Within HSE06 ΔSCF on r2SCAN+rVV10 geometries, a C atom (in C2H5Ga; bonded to 2 H, C and Ga) of the adsorbed product of the step O-H* + O-GaEt2* → (O)2GaEt* + C2H6 (earlier: GaEt3 binds at O-H and loses Et as C2H6) on hydroxylated β-Ga2O3(010), with 5.8 terminal OH and 5.8 bridging OH per nm² (coverage 0.73 per nm²) (remark: not checked against measurements; the product may have lower forms) is found to have a core-level C 1s binding-energy shift (relative to C bonded to 2 H, C and Ga in gaseous GaEt3) of -0.88 eV.

Within PBEsol ΔSCF on r2SCAN+rVV10 geometries, a C atom (in a molecule with no bond to the surface; bonded to 2 H, O and C; one of 3 alike) of intact adsorbed (3-aminopropyl)triethoxysilane on (0001)-oriented α-Al2O3 with its surface hydroxylated to 15.3 bridging OH per nm² (adsorbate coverage of 0.73 per nm²) (remark: not checked against measurements) is found to have a core-level C 1s binding-energy shift (relative to C bonded to 2 H, O and C in gaseous APTES) of -0.55 eV.